Calculated properties

| Formula | Space group | System | Theory | Remark | top zone-centre optical mode [1/cm] |
|---|---|---|---|---|---|
| InAl₂BN₄ | No. 111 | - | PBEsol | without LO-TO splitting | 731 |
| AgCu₅ | No. 123 | - | EAM (force field) | without LO-TO splitting | 250 |
| Zr3Cu2 | I4/mmm | - | r2SCAN | without LO-TO splitting | 225 |
| Pt₆AuMn | No. 225 | - | HSE06 | not the ground state; without LO-TO splitting | 198 |
| Fe₂Ni₂Ga | No. 166 | - | SevenNet-0 (machine-learned potential) | without LO-TO splitting | 226 |
| RaMgPH | No. 156 | - | HSE06 | without LO-TO splitting | 1020 |
| Pb₃Sn₂ZnTe₆ | No. 12 | - | PBEsol | doubtful: differences from other cells or methods may come from unequal k-meshes, smearings or other settings; without LO-TO splitting | 122 |
| LiBSe₂ | No. 122 | at 4.5 GPa | PBEsol | without LO-TO splitting | 651 |
| InGa2AlAs4 | R3m | - | r2SCAN | without LO-TO splitting | 368 |
| Pb₃GeSSe₃ | No. 8 | - | PBEsol | without LO-TO splitting | 197 |
| BaScSn | P4/nmm | - | SevenNet-l3i5 (machine-learned potential) | doubtful: it relaxed to a cell whose proportions differ from the given one's by over 8%; without LO-TO splitting | 177 |
| Fr2SnCl4 | I4/mmm | - | HSE06 | without LO-TO splitting | 183 |